Calculated properties

Crystal; Space group; Functional; Reflectivity at 450 nm [%]; Reflectivity at 550 nm [%]; Reflectivity at 633 nm [%]; Reflectivity at 650 nm [%]
Fe1 Ru5 V4; P4/mmm; DFT (r2SCAN); 64; 60; 59; 59